Simulation summary

At the hybrid DFT (HSE06) level, the NaAgCdSe$_2$ (11$\bar{2}$0) surface (#156) (4.3 Å film) shows an ionisation energy of 5.20 eV.
According to DFT (PBEsol), a (001) film of AgFeO2 (about 10 Å thick (on the ordered crystal's own axes)) has a net magnetization of 0.51 Bohr magnetons per atom.
At the DFT-LDA level, substitutional osmium on the iron site ($\mathrm{Os_{Fe}}$) in FePd$_5$Sb (#123) (1 in 4) (remark: doubtful) shows a M$_{tot}$ per cell of 2.904 μB.
At the hybrid DFT (HSE06) level, CoNi (#164) shows a calculated bandgap of 0.00 eV.
According to DFT (r2SCAN), a neutral manganese vacancy ($\mathrm{V_{Mn}}$) in Rb$_2$MnCl$_5$Br (#107) (36-atom cell) has a M$_{tot}$ per cell of 9 μB and a maximum spin magnetic moment on a single atom of 3.141 μB.
According to DFT (r2SCAN), the Ti$_5$Co$_7$ (10$\bar{1}$0) surface (#164) (4.1 Å film) (remark: doubtful) has a γ$_{surf}$ of 2.49 J/m².
According to hybrid DFT (HSE06), the (11-20) surface of Nb3VN4 (P3m1) (7.8 Å film) has a work function Φ of 3.81 eV.
At the HISS level, substitutional aluminum on the niobium site ($\mathrm{Al_{Nb}}$) in L12 NbRu$_3$ (25% Al) shows a mean density of states in a window of roughly ±0.4 eV centred on E$_F$ of 0.754 states/eV per atom.